Simulation summary

formula, symmetry, system, functional, remark, directionally averaged hole effective mass (harmonic mean) [m_0]
ordered Ga1.5Al0.5O3, "Cm, no. 8", "+3.6% strain along [100], no Poisson relaxation", GGA-PBE, doubtful, 3.767
ordered CsSnCl1.5Br1.5, "P-4m2, no. 115", -, GGA-PBEsol, -, 0.039